1. β-Si3N4 in P63/m, Ba on Si's site: r²SCAN distance from the Ba atom to its nearest neighbour, N (charge -1) 2.44 Å, displacement of the Ba atom from the lattice site (charge -1) 2.27 Å, distance from the Ba atom to its nearest neighbour, N (charge -2) 2.43 Å, displacement of the Ba atom from the lattice site (charge -2) 2.26 Å